Simulation summary

| Formula | Symmetry | Theory | Density [g/cm³] | Atomization energy per atom [eV atom⁻¹] |
|---|---|---|---|---|
| O3ZnZr | #186 | r2SCAN | 5.72 | 5.90 |